{"compound": "rhombohedral InAlO3", "space_group": "R32, no. 155", "method": "LDA", "shear modulus (VRH average) [GPa]": 95.64, "Young's modulus (Voigt–Reuss–Hill average) [GPa]": 250.0, "elastic stiffness coefficient c11 [GPa]": 379.4, "elastic stiffness coefficient c12 [GPa]": 182.5}
{"compound": "hcp Ru", "space_group": "P63/mmc, no. 194", "system": "neutral V_Ru center, cell size N_atoms = 36", "method": "AM05", "density of electronic states g(E) within roughly 0.4 eV on either side of the Fermi level [states/eV per atom]": 0.833}
{"compound": "BeZnO2", "space_group": "P3m1", "system": "(11-20) surface, 8.9 Å film", "method": "LDA", "remark": "doubtful: it includes the strain energy of another functional's geometry", "surface energy σ [J/m2]": 0.92}
{"compound": "Li2TaSbN4", "space_group": "C2/m", "system": "(010) surface, 6.1 Å film", "method": "GGA-PBE", "workfunction [eV]": 5.30}
{"compound": "orthorhombic BaCaGa4O8", "space_group": "Imm2, no. 44", "system": "neutral V_Ga center, cell size N_atoms = 28", "method": "LDA", "calculated largest eigenvalue gap in the neighborhood of the Fermi level [eV]": 2.832, "calculated gap between the highest occupied and lowest unoccupied levels [eV]": 0.175}
{"compound": "Ca2NI", "space_group": "R-3m", "system": "neutral I vacancy, 28-atom cell", "method": "LDA", "remark": "doubtful", "net magnetic moment of the simulation cell (spin only) [μ_B]": 0.000, "maximum site-projected spin moment [μ_B]": 0.000}
{"compound": "CrNbO4", "space_group": "I-4m2", "system": "(100) surface, 3.9 Å film", "method": "r²SCAN", "surface energy σ [J/m2]": 0.76}
{"compound": "strontiofluorite (SrF2)", "system": "(111) slab, film 13.3 angstroms in thickness", "method": "HSE06@PBE", "calculated band gap [eV]": 8.49}
{"compound": "tetragonal AuTlSe2(100) slab", "space_group": "I-4m2, no. 119", "system": "film 9.2 angstroms in thickness", "method": "r2SCAN+rVV10", "workfunction [eV]": 4.75}
{"compound": "alpha-PbF2", "system": "In_Pb center, with 12.5% indium", "method": "r²SCAN", "net magnetic moment of the simulation cell (spin only) [μ_B]": 1, "maximum site-projected spin moment [μ_B]": 0.471}
{"compound": "orthorhombic CoPt2Ni(110) slab", "space_group": "Pmmm, no. 47", "system": "film 8.7 angstroms in thickness", "method": "r²SCAN", "magnetic moment per atom [μ_B/atom]": 0.94}
{"compound": "La2Ru6InSi3", "space_group": "Pmm2", "system": "Y substituting for La (next to 2 In, 2 La, 12 Ru and 4 Si), 1 in 4", "method": "vdW-DF-C09", "density of electronic states g(E) within roughly 0.4 eV on either side of the Fermi level [states/eV per atom]": 0.847}
{"compound": "ZnTe", "space_group": "F-43m", "system": "(110) surface, 8.7 Å film", "observed": "bulk ZnTe (F-43m): band gap 2.26 eV (298 K)", "method": "PBE0@PBE", "calculated direct gap Eg,dir [eV]": 3.263}
{"compound": "triclinic Na6B2Se5S", "space_group": "P1, no. 1", "method": "r²SCAN", "conduction-band effective mass [m_0]": 1.45}
{"compound": "GeSb2Te4", "system": "freestanding sheet", "method": "r²SCAN", "remark": "doubtful", "IP [eV]": 4.58}
{"compound": "monoclinic HfSSe", "space_group": "C2/m, no. 12", "method": "LDA", "remark": "doubtful: the gap is so narrow that the bands may be inverted", "conduction-band effective mass [m_0]": 0.39}
{"compound": "monoclinic In2Ga2P3Bi", "space_group": "Cm, no. 8", "method": "GGA-PBE", "density of electronic states g(E) within roughly 0.4 eV on either side of the Fermi level [states/eV per atom]": 0.103}
{"compound": "Sn2GeSeTe2", "space_group": "P3m1", "system": "neutral Ge-on-Te antisite (next to 3 Ge and 3 Sn), 24-atom cell", "method": "GGA-PBEsol", "mean outward relaxation of the nearest neighbours around the defect [Å]": -0.237, "maximum atomic displacement in the host lattice [Å]": 0.338}
{"compound": "NbMoSSe3", "space_group": "P3m1", "system": "As substituting for Se (site 1 of 3), 1 in 12", "method": "optB88-vdW", "remark": "doubtful", "density of electronic states g(E) within roughly 0.4 eV on either side of the Fermi level [states/eV per atom]": 0.568}
{"compound": "hexagonal FePd", "space_group": "P63/mmc, no. 194", "method": "MACE-MPA-0 (machine-learned potential)", "remark": "without LO-TO splitting", "highest-frequency Γ mode without LO–TO splitting [cm-1]": 226}
{"compound": "Ni2GeSi", "space_group": "Pmc21", "system": "(010) surface, 17.0 Å film", "method": "LDA", "density of electronic states g(E) within roughly 0.2 eV on either side of the Fermi level [states/eV per atom]": 0.427}
{"compound": "Ga2NP", "space_group": "R3m", "system": "(11-20) surface, 7.0 Å film", "method": "optB88-vdW", "remark": "doubtful: it includes the strain energy of another functional's geometry", "surface energy σ [J/m2]": 0.63}
{"compound": "orthorhombic Nb2CN(100) slab", "space_group": "Imm2, no. 44", "system": "film 7.5 angstroms in thickness", "method": "PET-OMAD-S (machine-learned potential)", "surface energy σ [J/m2]": 2.82}
{"compound": "PtSeTe", "space_group": "P3m1", "system": "(11-20) surface, 9.8 Å film", "method": "PET-OMAD-S (machine-learned potential)", "surface energy σ [J/m2]": 0.97}